First-principles data

BeZnSn2As4 (space group I-4) by MACE-MPA-0 (machine-learned potential) -> bulk modulus K 63 GPa
VTiSi₂ (space group Pmc2₁) by vdW-DF3-opt1 -> density of states N(E) averaged over approximately EF ± 0.2 eV 0.693 states/eV per atom
Co₈B₃C (space group P422) by PBEsol+SOC -> total magnetic moment per atom 0.6 μ_B/atom
AlInSc₂N₄ (space group R3m) by r²SCAN0 -> calculated smallest direct gap 3.804 eV
LiRbTeI₆ (space group P312) by PBEsol+D3 (remark: doubtful: it relaxed to a cell whose proportions differ from the given one's by over 8%) -> Debye temperature (elastic) 80.13 K
Ag₂Na₂Br₃I (space group P4/mmm) by DFT-LDA (remark: doubtful: the gap is so narrow that the bands may be inverted) -> hole conductivity effective mass (directional harmonic mean) 0.386 mₑ
AgScZr2 (space group P4mm) by MACE-MPA-0 (machine-learned potential) -> lowest optical phonon frequency at Γ (imaginary shown as negative) 86.99 1/cm
PtV₂Si₂ (space group Immm) by mBEEF (remark: doubtful: it includes the strain energy of another functional's geometry) -> formation energy per atom -0.5 eV per atom
CdBa₂H₆ (space group P3̄m1) by DFT (PBEsol) -> elastic stiffness c13 23.61 GPa, elastic stiffness c33 81.41 GPa, elastic stiffness c44 33.22 GPa, Poisson's ratio (Hill) 0.212, speed of sound (longitudinal, polycrystalline) 4.077 km s⁻¹, aggregate shear-wave velocity VS 2.463 km s⁻¹
Al3InS4Se2 (space group Cm) by hybrid DFT (HSE06) -> calculated smallest direct gap 3.262 eV
Sr₂OIBr (space group Ima2) by r²SCAN+D3(BJ) -> mean clamped-ion dielectric constant 3.385, directionally averaged long-wavelength refractive index 1.840
Cd3HgZn2Te6 (space group P3m1) by MVS -> hole conductivity effective mass (directional harmonic mean) 0.359 mₑ
NiCoGe₄ (space group R3̄m), at 5 gigapascals by DFT-LDA -> calculated band-gap energy 0.0 eV
Nb5Fe (space group P4/mmm) by hybrid DFT (HSE06) -> density of states N(E) averaged over approximately EF ± 0.4 eV 0.830 states/eV per atom, spin polarization around the Fermi energy 6.60 %, maximum site-projected spin moment 2.803 μ_B
MgZn3Se4 (space group P-4m2), on the lattice of MgZn3S4 by DFT (r2SCAN) -> static relative permittivity 8
AuPd2Zn (space group P4/mmm) by hybrid DFT (HSE06) (remark: doubtful: it relaxed to a cell whose proportions differ from the given one's by over 8%) -> calculated band-gap energy 0.0 eV
SnNa₂GeI₆ (space group R3) by hybrid DFT (HSE06) -> elastic stiffness c33 7.36 GPa, elastic stiffness c44 4.25 GPa, Poisson's ratio (Hill) 0.227, speed of sound (longitudinal, polycrystalline) 1.569 km s⁻¹, aggregate shear-wave velocity VS 0.933 km s⁻¹, Debye temperature (elastic) 88.63 K
GaRh₂Co₄Mo (space group P4/mmm) by DFT (PBEsol) -> bulk modulus K 259 GPa
RbK3N4F2 (space group Cm) by hybrid DFT (HSE06) -> density of states N(E) averaged over approximately EF ± 0.2 eV 0.400 states/eV per atom
RhAuO₂ (space group P6₃/mmc) by PBEsol on HSE06 bands + SOC -> directionally averaged electron mobility at 300 K 121.0 cm²/Vs, mobility of electrons within the basal plane at T = 300 K 105.2 cm²/Vs, c-axis electron mobility at 300 K 152.7 cm²/Vs
AuNa₂KSe₂ (space group Pnnm) by DFT (r2SCAN) -> atomic volume 27 Å^3/atom
Y2RuCoZn (space group Imm2) by HSEsol -> calculated band-gap energy 0.0 eV
CaAgSiGe2 (space group I4mm) by DFT (r2SCAN) -> formation energy per atom -0.2 eV per atom
CaSr3S4 (space group P4/mmm) by hybrid DFT (HSE06) -> calculated smallest direct gap 3.399 eV
Hf3VP4 (space group P3m1), on the lattice of Hf3TiP4 by SevenNet-l3i5 (machine-learned potential) (remark: without LO-TO splitting) -> top zone-centre optical mode 343 1/cm
Ti₅SiMo₂Ru₄ (space group I4/mmm) by WC (remark: doubtful: it includes the strain energy of another functional's geometry) -> ΔH_mix relative to Ti₃MoRu₂ (P4/mmm) and Si₃MoRu₂ (P4/mmm) -35.89 meV per atom
In3BiPt (space group Cm) by DFT (r2SCAN) (remark: doubtful: the cell and its end members may not have kept one structure) -> ΔH_mix relative to In₃Bi₂ (P3̄m1) and In₃Pt₂ (P3̄m1) 13.12 meV per atom
Rb₂AsOF₅ (space group I4mm), (110) biaxial strain, ε = +1% by DFT (PBEsol) (remark: without LO-TO splitting) -> top zone-centre optical mode 844 1/cm
VTe₂ (space group P6₃mc) by rVV10 (remark: without LO-TO splitting) -> top zone-centre optical mode 254 1/cm
Cd₂Ag₂I₅Cl (space group Cm) by DFT (PBEsol) (remark: doubtful: the cell and its end members may not have kept one structure) -> ΔH_mix relative to AgCdCl₃ (C2/m) and AgCdI₃ (C2/m) 0.061 meV per atom
PtPd₃Ge (space group Pm) by DFT (PBEsol) -> density of states N(E) averaged over approximately EF ± 0.4 eV 0.553 states/eV per atom, ω_max(Γ) of the simulation cell 269.4 1/cm, ΔH_mix relative to Pd₄Ge (Cmmm) and Pt₄Ge (Cmmm) -7.960 meV per atom
HgMg₅O₆ (space group P6̄m2) by LDA+U -> atomic volume 12 Å^3/atom